DD-PBE0 on HSE06 geometries run on β-Si3N4, Ag interstitial defect (Ag_i), charge 0, spin 1/2, about C3h symmetry, nucleus: N with 3 Si at 1.73 to 1.74 Å, 5.42 Å from the atom with the most spin, mean of 6 alike finished: isotropic part of the nitrogen-14 hyperfine tensor = 1.61 MHz, dipolar hyperfine coupling T of ¹⁴N (A∥ = A_iso + 2T) = 0.10 MHz, ¹⁴N quadrupole coupling constant e²qQ/h = -2.38 MHz, site spin magnetisation (Voronoi-cell integration) = 0.003 electrons
harmonic transition-state theory on r2SCAN+rVV10//rev-vdW-DF2 run on the reaction AlCl3* → AlCl2* + Cl* on Al-terminated Al3Ti(110) precovered with 6.4 I per nm², 1.4 nm² cell (remark: the same calculation in rev-vdW-DF2 missed its lab check on clean surfaces' barriers; the layer has a lower arrangement that the search missed; the saddle has no imaginary mode on a rigid slab; getting through the layer probably has a higher barrier; the saddle is mainly another motion than the bond's breaking; may be too fast, as any rise to the separated fragments isn't counted) finished: log10 of the reactive sticking coefficient at 300 °C, neglecting site blocking by the layer = -10.7
binary-encounter-Bethe (BEB) theory on Hartree-Fock orbitals with an ωB97M-V threshold run on gaseous Sb(NHMe)3, name: tris(methylamido)antimony (remark: not checked against measurements) finished: total electron ionization cross section at 70 eV = 19.8 Å², total electron ionization cross section at 100 eV = 19.2 Å², total electron ionization cross section at 200 eV = 15.2 Å², total electron ionization cross section at 500 eV = 8.85 Å², total electron ionization cross section at 1000 eV = 5.34 Å²
HSE06 run on substitutional nitrogen impurity (N_O) in an amorphous oxide of Ga and Zn in the atomic ratio 1:1, 7-site mean, cations around the defect anion: 2 Ga and 2 Zn, EC − EF = 0, ref. ½N2 and ½O2 (remark: a learned potential made the glass; not checked against measurements, and a related check on crystals missed) finished: defect formation energy, q = -1 = 3.32 eV
r2SCAN+rVV10//rev-vdW-DF2 run on HCO(ads) → CO(ads) + H(ads) on Al-terminated Ni2Al3(10-11) (remark: the same calculation in rev-vdW-DF2 missed its lab check; a much lower path may exist) finished: intrinsic activation energy of the surface step, from the adsorbed reactant = 1.91 eV
HSE06 run on zinc-blende GaAs (F-43m), Mg on Ga's site next to interstitial H, in its lowest form at each charge finished: lowest eigenvalue of the elastic dipole tensor in charge state 0 (positive for lattice expansion) = 6.3 eV, median of the three elastic dipole tensor eigenvalues for the defect with charge 0 (positive when the crystal tends to expand) = 7.9 eV, largest eigenvalue of the defect force-dipole tensor at charge 0 (positive when the defect expands the lattice) = 8.0 eV
r2SCAN run on O vacancy near the SiO2 interface on the polar faces of 4H-SiC (model 3), 0.8 Å into the amorphous SiO2 from interface 1, the Si face (0001) of 4H-SiC against SiO2, site bonded to 2 Si (remark: one site in one model; a metastable level in HSE06; the same calculation in HSE06 missed its lab check) finished: defect level (+2/+1) above EV of 4H-SiC = 0.16 eV
RPBE on r2SCAN geometries run on HfN (Fm-3m, cubic), Cd diffusing by the vacancy mechanism, replacing hafnium, with a hafnium-site vacancy as its partner (remark: the same calculation in r2SCAN missed its lab check) finished: diffusion activation energy at constant vacancy concentration = 3.95 eV
rev-vdW-DF2//r2SCAN+rVV10 run on bare Co(0001), reaction TiCl2* → TiCl* + Cl* (further dissociation; following TiCl4 → TiCl3* + Cl* and then TiCl3* → TiCl2* + Cl*; the grafted Ti is bonded to four Co of the surface), 0.84 nm² cell (remark: not checked against measurements) finished: energy of the products relative to the reactants = 0.55 eV
LAK on r2SCAN geometries run on amorphous In-Ga oxide (In:Ga = 2:1), O atom (bonded to 2 In and 1 Ga; 3.71 Å from the defect) at an O vacancy (charge 0; the missing O was bonded to 2 In and 1 Ga; nearest metals In at 1.9 Å, In at 2.1 Å, Ga at 2.2 Å, In at 3.6 Å and In at 3.6 Å) (remark: such values missed their lab check; a learned potential made the glass; it may ionize in a larger cell) finished: ¹⁷O NMR quadrupolar coupling parameter C_Q = 3.93 MHz
r2SCAN+rVV10 on rev-vdW-DF2 geometries run on (110) face of Si with one Si–H bond per top-layer atom, ordered monolayer of the alkyne C6H10 (Si-H* + R-C≡CH → Si-CH=CHR*, R = butyl) (remark: not checked against measurements; a small difference, which magnifies errors) finished: differential reaction energy per molecule from 3.19 to 4.79 molecules/nm² (negative = favorable) = -2.2 eV
HSE06 on r2SCAN geometries run on a-GaZnO (Ga:Zn = 5:1), O atom (bonded to 3 Ga at 1.85 to 1.95 Å) (the lower in coupling of 2 such), no defects, quench #8 (remark: such values missed their lab check; a learned potential made the glass) finished: ¹⁷O NMR quadrupolar coupling parameter C_Q = 5.28 MHz
ωB97M-V/SMD//B3LYP-D4 run on oxidative attack of aqueous HO2⁻ on the Si–Ge bond of the SiH2(GeH3)–GeH3 cluster model of SiGe, no extra waters treated explicitly, 1 molar etchant, oxidation in multiple steps (remark: this method missed its lab check; another path, with a much lower barrier, may be taken instead; with so few waters the barrier may be far off; ωB97M-V's barriers for Ge and SiGe are far above those from measured etch rates) finished: activation free energy at 25 °C (largest rise from the reactants or any earlier minimum) = 34.0 kJ mol⁻¹, decadic logarithm of the Eyring–Polanyi rate per bond in s⁻¹ at 25 °C with etchant at 1 mol dm⁻³ = 6.8
PBEsol on HSE06 geometries run on α-Al2O3 (R-3c, rhombohedral), Ir at the Al position (Ir_Al), charge -3, spin 1/2, about C1 symmetry, nucleus: Al with 6 O at 1.89 to 2.08 Å, 2.56 Å from the atom with the most spin (remark: this charge is never the stable one) finished: e²qQ/h of ²⁷Al = 3.81 MHz, site spin magnetisation (Voronoi-cell integration) = 0.033 electrons
DD-r2SCAN run on C (Fd-3m, cubic), B–Be defect pair (B_C–Be_C), most stable configuration of each charge state finished: relaxation volume for q = -1, EF at the VBM = 5.9 Å^3, relaxation volume ΔV_rel of the -1 charge state, Fermi energy at the conduction band edge = 5.0 Å^3, strain derivative of the defect formation energy, dE_f/dε, for biaxial tension in the (001) plane, q = -1, EF at the VBM = -306 meV/%, strain derivative of the defect formation energy for uniaxial stress along [110] (tensile strain positive), charge state -1, EF at the VBM, minimum over defect orientations = -211 meV/%, max. dE_f/dε over orientations (uniaxial stress ∥ [110], tensile ε > 0, q = -1, EF = E_VBM) = -92 meV/%
ωB97M-V/SMD//B3LYP-D4 run on aqueous Si-Si bond oxidation by H2O2 with added HF in the SiH(SiH3)F-SiH3 cluster used to model silicon, 3 extra explicit H2O, preassociated etchant at 1 mol/L, multistep oxidation (remark: this method missed its lab check; the change with temperature is unreliable) finished: activation free energy at 80 °C (largest rise from the reactants or any earlier minimum) = 91.1 kJ mol⁻¹, log10 of the Eyring rate constant per bond (s⁻¹) at 80 °C and 1 M preassociated etchant = -0.6